## CaSr2F6 [No. 164], (11-20) facet, 3.9 Å film
HSE06@PBE results
calculated lowest direct band-gap energy E_dir: 7.899 eV

## GaSrSiH [No. 156], (11-20) facet, 8.4 Å film
rSCAN results
calculated VBM–CBM gap: 0.70 eV